Computed values

Crystal, System, Method, Remark, Result
reaction Ir(CH2CHCHCH2)(Cp)* + H* → Ir(CH2CHCHCH2)* + CpH* on Ir(100), -, harmonic transition-state theory on r2SCAN+rVV10//rev-vdW-DF2, "the same calculation in rev-vdW-DF2 missed its lab check on barriers; the path may rise further; only an estimate, as no saddle converged", "log10 of the forward rate constant in site⁻¹ s⁻¹ at 200 °C and unit coverages 3.6; log10 of the forward rate constant in site⁻¹ s⁻¹ at 300 °C and unit coverages 5.2; log10 of the forward rate constant in site⁻¹ s⁻¹ at 400 °C and unit coverages 6.2; lg(k_rev/s⁻¹) at 300 °C, site-normalised, unit coverages -25.7"
elementary step Rh(hfac)(CO)2* → Rh(CF3C(O)CC(CF3)O)(CO)2* + H* on NH-precovered Rh(211) (5.6 NH/nm²), "1.78 nm² cell, hfac: hexafluoroacetylacetonate", harmonic transition-state theory on RPBE//rev-vdW-DF2, "may be too fast, as any rise to the separated fragments isn't counted; the reactant is unbound in this method, so this means little", lg(k_fwd/s⁻¹) at 200 °C 0.2; lg(k_fwd/s⁻¹) at 300 °C 2.4; lg(k_fwd/s⁻¹) at 400 °C 4.0